First-principles data

With r2SCAN, we obtain for NaLiTe (space group Pnma) a net magnetic moment μ of 0.00 μB per atom.

Calculations on K2Sn2Se5 (space group C2/c) with r²SCAN+rVV10 yield a net magnetic moment μ of 0.00 μB per atom.

With r²SCAN+U, we obtain for Cr5O12 (space group Pbcn) (element: Li) an average binding energy E_b of Li in the voids of the host lattice of 3.18 eV per atom, an average open-circuit voltage (OCV) for Li insertion of 3.18 V, a ΔV/V_0 on Li insertion of 1.0 %, an incorporated Li content x (atoms/f.u.) of 0.5 and an energy of the Li-filled structure relative to competing phases of 45 meV per atom.

With r2SCAN, we obtain for YPdZnSi2 (space group I-4m2) a bulk modulus B_0 of 124 GPa.

Calculations on LaYMn6Si5 (space group I4mm) with r2SCAN yield a site magnetic moment (max.) of 3.63 μB, a net magnetization of 0.00 T, an absolute spin polarisation at the Fermi level of 0.0 % and an E(lowest non-FM order) − E(FM) of -116 meV per magnetic atom.

Calculations on Ru2Ir2B3 (space group P63/mmc) with r2SCAN yield a net magnetic moment μ of 0.00 μB per atom.

With r2SCAN, we obtain for rock-salt hafnium(IV) carbide (space group Fm-3m) a net magnetic moment μ of 0.00 μB per atom.

Calculations on LiCuZr2S4 (space group P2/m) with r2SCAN yield a calculated density of 4.62 g/cm³, a decomposition energy ΔE_d (compound minus competing phases) of 108 meV per atom, a cohesive energy per atom of 5.05 eV per atom and a density of states at the Fermi energy of 0.33 per eV per atom.

Calculations on thallium bismuth ditelluride (space group R-3m) (start: r²SCAN) with GW (G0W0@r²SCAN) yield a calculated band gap E_g of 0.77 eV.

Calculations on Rb2PdO2 (space group Immm) with PBEsol yield a calculated density of 5.88 g/cm³.

Calculations on Cs2ScAgC6 (space group Amm2) with PBEsol yield an atomic volume of 23.7 Å³ per atom.

With r²SCAN+rVV10, we obtain for TlSnSbO6 (space group P-421m) an E_f of -1.48 eV per atom.